Calculated properties

| formula | space group | system | experiment | method | remark | result |
|---|---|---|---|---|---|---|
| trigonal Ni₈AuCuSn₂ | P3m1 | - | - | DFT-HSE06 | - | atomic volume 12.6 Å^3/atom |
| trigonal Ti₂Pt₃S₃Se₇ | P3m1 | P = 1 GPa | - | r2SCAN+D3(BJ) | - | dilatation ΔV/V -2.928 % |
| triclinic C₁₈H₁₀F₂N₂Te₄ | P-1 | - | - | DFT-r2SCAN | doubtful: it includes the strain energy of another functional's geometry | formation enthalpy -0.05 eV per atom |
| cubic CrCu₃ | Pm-3m | at the lattice parameters of CrIr₃ | - | DFT-r2SCAN | - | mean density of states in a window of roughly ±0.2 eV centred on E_F 0.369 states/eV per atom; Fermi velocity averaged over the Fermi surface 6.312 10⁵ m/s; spin polarization near the Fermi level -22.62 %; Hill shear modulus 37.52 GPa; VRH-averaged elastic modulus E 97.52 GPa; elastic tensor component C11 110.2 GPa |
| orthorhombic Ga₂Se₃ | Pnma | at the lattice parameters of Sb₂Se₃ | - | mBEEF | - | median optical transition energy 4.785 eV |
| monoclinic KLiMg₃O₄ | Cm | - | - | DFT-HSE06 | - | calculated E_g (direct) 5.089 eV |
| rhombohedral PtS₂ | R-3m | P = 4 GPa | - | DFT (LDA) | - | calculated E_g (direct) 0.891 eV |
| Au2CuIn | P4/mmm | - | - | DFT-HSE06 | doubtful: it includes the strain energy of another functional's geometry | relative energy vs. the Pmmn polymorph 34.26 meV per atom |
| C4H4GaI3N2 | P-1 | - | - | PET-MAD-S 1.6+D3(BJ) (machine-learned potential) | without LO-TO splitting | highest phonon wavenumber at q = 0 (without LO–TO splitting) 3186 cm^-1 |
| orthorhombic Y₃Sc₂InN₆ | Pmm2 | - | - | SCAN | doubtful: it includes the strain energy of another functional's geometry | formation enthalpy -1.70 eV per atom |
| Al2PAs | Pmn21 | +2.4% uniaxial strain along [010] | - | PBEsol+D3(BJ) | - | hole effective mass (harmonic mean over directions) 0.360 m0 |
| orthorhombic C₂H₆Cl₅TaTe | Cmc2₁ | - | - | rVV10 | - | calculated band gap 1.67 eV |
| Sr5PbTe6 | P-31m | - | - | PET-MAD-S 1.6 (machine-learned potential) | - | atomic volume 37.4 Å^3/atom |
| YCdAsO | P4/nmm | - | - | DFT-r2SCAN | - | min. optical phonon freq. at Γ (imag. as negative) 39.57 cm^-1 |
| orthorhombic Sn₂PbCdS₄ | Cmmm | - | - | PET-OMat-S (machine-learned potential) | - | formation enthalpy -0.46 eV per atom |
| cubic C₄H₁₂Br₄FeAs | F-43m | P = 1 GPa | - | rVV10 | - | atomic volume 13.8 Å^3/atom |
| monoclinic MgBi₂O₄ | C2/m | P = 3 GPa | - | GAM | - | calculated E_g (direct) 2.341 eV |
| trigonal ZnO | P3m1 | -1.2% [11-20] uniaxial strain | unstrained ZnO (P63mc): band gap 3.2 eV (300 K) | LDA (VWN) | - | calculated E_g (direct) 0.650 eV |
| rhombohedral Bi | R-3m | +1.5% [11-20] uniaxial strain | unstrained Bi (R-3m): smallest direct gap 0.01 eV (semimetal, gap at L point, approximate) | DFT (LDA) | - | calculated band gap 0.00 eV |
| KNbO3 | P4mm | +2% biaxial strain in the (110) plane | - | DD-RSH-CAM | - | calculated band gap 3.80 eV |
| Ti₂GaC MAX phase | - | -2.4% [0001] uniaxial strain | - | DFT-r2SCAN | - | mean density of states in a window of roughly ±0.2 eV centred on E_F 0.329 states/eV per atom; strain energy 6.709 meV per atom; uniaxial stress σ (positive in tension) -6.520 GPa |
| tetragonal ordered Mg₁.₅Cd₀.₅Ag | P4/mmm | - | - | SCAN | doubtful: the k-mesh, or the interpolation on it, may be too coarse | mean density of states in a window of roughly ±0.2 eV centred on E_F 0.263 states/eV per atom |
| triclinic C₄H₅Br₃O₃ | P-1 | P = 6 GPa | - | PBEsol+D3(BJ) | - | calculated E_g (direct) 3.183 eV |
| LiAlSiGeO6 | P2 | +1% biaxial strain in the (010) plane, other dimensions held | - | DFT-HSE06 | - | calculated E_g (direct) 6.354 eV; hole effective mass (harmonic mean over directions) 2.437 m0; strain energy 2.091 meV per atom; mean in-plane stress σ_∥ (positive = tensile) 2.729 GPa |
| cubic Cs₂TlAlCl₆ | Fm-3m | - | - | revM06 | - | calculated band gap 6.36 eV |
| Ag7Al3 | C2/m | - | - | SevenNet-l3i5 (machine-learned potential) | - | min. optical phonon freq. at Γ (imag. as negative) 33.93 cm^-1 |
| tetragonal Ba₂CoPtN | P4/mmm | P = 6 GPa | - | HISS | - | mean density of states in a window of roughly ±0.4 eV centred on E_F 0.063 states/eV per atom; highest spin moment of any atom 1.717 Bohr magnetons |
| tetragonal ordered GaP₀.₈₇₅Sb₀.₁₂₅ | I-42m | (001) biaxial strain, ε = -1.6% | - | DFT-PBEsol | - | average electron effective mass 0.33 m0 |
| half-Heusler ThRhSb | - | - | - | DFT-r2SCAN | - | formation enthalpy -1.19 eV per atom |
| Fe5Pd | P-3m1 | - | - | EAM (force field) | - | Hill shear modulus 40.51 GPa; VRH-averaged elastic modulus E 109.3 GPa; elastic tensor component C11 204.1 GPa; elastic tensor component C12 90.78 GPa; elastic tensor component C13 67.67 GPa; elastic tensor component C33 224.3 GPa |
| monoclinic BaHfAs₂O₈ | C2/m | - | - | DFT-PBEsol | - | formation enthalpy -2.29 eV per atom |
| ScAgSe2 | P-3m1 | +0.75% biaxial strain in the (10-10) plane | - | DFT-r2SCAN | - | atomic volume 22.0 Å^3/atom |